DFT results

N/Mo(100) at a coverage of 1.3 atoms/nm², recoil ejection of Mo from the surface, kick along the outward normal to Mo, 9 Mo-Mo and 1 Mo-N bonds to the surface, 0.60 Å below the highest atom, 0.79 nm² cell at 0 K, one trajectory at 6.792 eV recoil by r2SCAN molecular dynamics -> rise of the Mo (at 15.27 fs) 0.55 Å, rise of the Mo (at 31.71 fs) 1.08 Å, rise of the Mo (at 48.55 fs) 1.56 Å, rise of the Mo (at 68.2 fs) 2.03 Å, rise of the Mo (at 93.46 fs) 2.52 Å, rise of the Mo (at 127.15 fs) 3.02 Å